bcc gold, Co on a lattice site (Co_Au), 1-in-32 replacement
functional: BEEF-vdW
remark: doubtful: it includes the strain energy of another functional's geometry
ΔE_sub: 1.05 eV

Pd2Ta (No. 71), Ga replacing Pd (Ga_Pd), 1-in-18 replacement
functional: r²SCAN
cell parameter a: 2.846 angstrom
b: 3.887 angstrom
lattice parameter c: 8.422 angstrom
doped-site bond distance d_avg, averaged over the 12 nearest neighbours: 2.803 angstrom
relative change in mean atomic volume: -0.028 %

GaNbO4 (gallium niobate) (No. 30), (010) surface plane, 9.3 Å thick
functional: HSE
theoretical smallest direct gap: 4.867 eV

In4Ni3(001) surface (No. 12), 9.8 Å thick
functional: r²SCAN
mean density of states in a window of roughly ±0.2 eV centred on EF: 0.600 states/eV per atom